Ho2Ni12P7 (P-6): theory against experiment

Lattice constant c
- calculated, DFT-PBE: 3.678 Å
- measured: 3.673 Å (Zr2Fe12P7 type)

Lattice constant a
- calculated, DFT-PBE: 9.016 Å
- measured: 9.063 Å (Zr2Fe12P7 type)